Tl₅RbCl₅Br (Pmmm), -2.4% biaxial strain in the (001) plane
functional: PBE
distance from Rb to its farthest first-shell neighbor: 3.346 angstrom
ε_zz (z normal to the (001) plane): 2.367 %

SrCaZrTiO₆ (F-43m)
functional: HSE06
theoretical electronic band gap: 3.96 eV